First-principles data

At the DFT (PBEsol) level, CdSSeZn (space group Cm, #8) (at 1.5 GPa) (remark: doubtful) shows a mean electronic relative permittivity of 6.779 and a long-wavelength refractive index (mean over directions) of 2.604. According to DFT (PBEsol), AlInO6Y2 (space group Cm, #8) has a mean electronic relative permittivity of 4.155 and a long-wavelength refractive index (mean over directions) of 2.038. As measured, Al2CO (hexagonal, P63mc) has a refractive index of 2.16 (at 589 nm, along c). According to DFT (PBEsol), aluminium monoxycarbide (Al2CO) (space group P-4m2, #115) (remark: doubtful) has a mean electronic relative permittivity of 5.688, a mean lattice thermal conductivity at 300 K of 54.89 W/(m K), a lattice thermal conductivity across the c axis at 300 K of 61.93 W/(m K), a lattice thermal conductivity along the c axis at 300 K of 40.81 W/(m K), a mean lattice thermal conductivity at 300 K with a single isotope of each element of 55.00 W/(m K) and a long-wavelength refractive index (mean over directions) of 2.385. At the DFT (r2SCAN) level, Cs3In2RbTe4Tl2 (space group Pm, #6) shows a mean electronic relative permittivity of 6.294 and a long-wavelength refractive index (mean over directions) of 2.509. At the DFT (PBEsol) level, barium orthothiosilicate (Ba2SiS4) (space group P21/m, #11) shows a mean electronic relative permittivity of 5.080 and a long-wavelength refractive index (mean over directions) of 2.254. According to r²SCAN+D3(BJ)-ATM, Ba2OsH6 (space group Fm-3m) has a mean electronic relative permittivity of 4.177, a long-wavelength refractive index (mean over directions) of 2.044 and a birefringence (extraordinary less ordinary index) of 0.000. According to DFT (PBEsol), At2Cs2KNaO (space group Immm, #71) (remark: doubtful) has a mean electronic relative permittivity of 3.584 and a long-wavelength refractive index (mean over directions) of 1.893. At the DFT (r2SCAN) level, GeP8Si5 (space group Cc, #9) (remark: doubtful) shows a mean electronic relative permittivity of 11.97 and a long-wavelength refractive index (mean over directions) of 3.460. At the DFT (r2SCAN) level, Ba3GeS2O3 (space group R3m) shows a mean electronic relative permittivity of 3.886, a long-wavelength refractive index (mean over directions) of 1.971 and a birefringence (extraordinary less ordinary index) of 0.141. At the DFT (PBEsol) level, BaCaSn2Te4 (space group P2/m, #10) (remark: doubtful) shows a mean electronic relative permittivity of 12.35 and a long-wavelength refractive index (mean over directions) of 3.514. At the DFT (r2SCAN) level, CdMgO2 (space group R3m, #160) (remark: doubtful) shows a mean electronic relative permittivity of 3.992 and a long-wavelength refractive index (mean over directions) of 1.998. According to HLE16, ZnZrF6 (space group R-3) (+1.6% uniaxial strain along [0001]) has a mean electronic relative permittivity of 1.924, a long-wavelength refractive index (mean over directions) of 1.387 and a birefringence (extraordinary less ordinary index) of 0.005. At the DFT (PBEsol) level, Br2CaHg (space group R-3m, #166) shows a mean electronic relative permittivity of 3.086, a long-wavelength refractive index (mean over directions) of 1.757 and a birefringence (extraordinary less ordinary index) of -0.112. At the r²SCAN+D3(BJ)-ATM level, AgIrS2 (space group R3m) (remark: doubtful) shows a mean electronic relative permittivity of 15.48 and a long-wavelength refractive index (mean over directions) of 3.935. At the DFT (LDA) level, Bi2CsMg4Sb (space group P4/mmm, #123) (remark: doubtful) shows a mean electronic relative permittivity of 11.31 and a long-wavelength refractive index (mean over directions) of 3.363. At the r²SCAN+D3(BJ)-ATM level, lithium metatitanate (Li2TiO3) (space group Cmmm, #65) shows a mean electronic relative permittivity of 4.593 and a long-wavelength refractive index (mean over directions) of 2.143. According to r²SCAN+D3(BJ), BaGaTaO5 (space group C2/c) has a mean electronic relative permittivity of 4.007 and a long-wavelength refractive index (mean over directions) of 2.002. At the EV93 level, strontium tin oxide (SrSnO3) (space group Imma, #74) shows a mean electronic relative permittivity of 4.086 and a long-wavelength refractive index (mean over directions) of 2.021. Experimentally, Ga2S3 (γ, F-43m) has an electronic permittivity of 5.8 (298 K, infrared reflectivity). According to DFT (PBEsol), monoclinic gallium sesquisulfide has a mean electronic relative permittivity of 6.292 and a long-wavelength refractive index (mean over directions) of 2.508. According to EV93, CsYS2O8 (space group P-3m1) has a mean electronic relative permittivity of 2.354, a long-wavelength refractive index (mean over directions) of 1.534 and a birefringence (extraordinary less ordinary index) of -0.022. At the DFT (r2SCAN) level, STeTl (space group P1, #1) (+0.75% biaxial strain in the (001) plane) (remark: doubtful) shows a mean electronic relative permittivity of 9.992 and a long-wavelength refractive index (mean over directions) of 3.161. According to DFT (PBEsol), Al2TaAsO8 (space group Cmmm) (remark: doubtful) has a mean electronic relative permittivity of 4.588 and a long-wavelength refractive index (mean over directions) of 2.142. At the DFT (PBEsol) level, Ag2BGaSSe3 (space group P1, #1) (+2% biaxial strain in the (001) plane, other dimensions held) (remark: doubtful) shows a mean electronic relative permittivity of 9.254 and a long-wavelength refractive index (mean over directions) of 3.042. According to r²SCAN+D3(BJ)-ATM, SrCd3In6O12Te (space group R3m) (remark: doubtful) has a mean electronic relative permittivity of 3.983 and a long-wavelength refractive index (mean over directions) of 1.996. At the DFT (PBEsol) level, HgPb4S2Se3 (space group R3m, #160) (remark: doubtful) shows a mean electronic relative permittivity of 8.938 and a long-wavelength refractive index (mean over directions) of 2.990. At the DFT (PBEsol) level, Cl2FLu (space group C2/c, #15) shows a mean electronic relative permittivity of 3.663 and a long-wavelength refractive index (mean over directions) of 1.914. At the DFT (LDA) level, MgYInSiO6 (space group R3) shows a mean electronic relative permittivity of 4.345, a long-wavelength refractive index (mean over directions) of 2.084 and a birefringence (extraordinary less ordinary index) of -0.055. According to DFT (r2SCAN), AgBr4Ga (space group C2, #5) has a mean electronic relative permittivity of 3.247 and a long-wavelength refractive index (mean over directions) of 1.802. According to r²SCAN+D3(BJ)-ATM, GeO8SiZn4 (space group F-43m, #216) has a mean electronic relative permittivity of 3.863, a long-wavelength refractive index (mean over directions) of 1.965 and a birefringence (extraordinary less ordinary index) of 0.000. At the DFT (PBEsol) level, Be2CdSe4Zn (space group Pm, #6) shows a mean electronic relative permittivity of 6.873 and a long-wavelength refractive index (mean over directions) of 2.622. At the DFT (PBEsol) level, zinc carbodiimide (ZnCN2) (space group R-3m, #166) shows a mean electronic relative permittivity of 5.023, a long-wavelength refractive index (mean over directions) of 2.241 and a birefringence (extraordinary less ordinary index) of 0.865. At the r²SCAN+D3(BJ) level, CGa4O4 (space group I-4, #82) (+1.5% uniaxial strain along [110]) shows a mean electronic relative permittivity of 4.095 and a long-wavelength refractive index (mean over directions) of 2.024.